Simulation summary

1. Nb in place of one Ir atom in the top plane of the stepped Ir(211) surface: rev-vdW-DF2 Nb z-coordinate relative to the top atoms of the clean slab (positive towards vacuum) 0.08 Å, Nb off-centering distance 0.13 Å, minimum Nb–Ir interatomic distance 2.62 Å, q_Bader(Nb) 1.30 e, maximum host-atom displacement 0.06 Å
2. Nb on one N site 4.3 Å below the TiN(100) surface, niobium relaxes away from the ideal site: rev-vdW-DF2 Nb z-coordinate relative to the top atoms of the clean slab (positive towards vacuum) -4.69 Å, Nb off-centering distance 0.96 Å, minimum Nb–N interatomic distance 2.21 Å, minimum Nb–Ti interatomic distance 2.22 Å, q_Bader(Nb) 0.01 e, maximum host-atom displacement 0.57 Å
3. Nb substituting for one Mo atom at a depth of 1.7 Å in Si-terminated hexagonal MoSi2(10-11): rev-vdW-DF2 Nb z-coordinate relative to the top atoms of the clean slab (positive towards vacuum) -1.54 Å, Nb off-centering distance 0.13 Å, minimum Nb–Si interatomic distance 2.61 Å, q_Bader(Nb) 0.81 e, maximum host-atom displacement 0.10 Å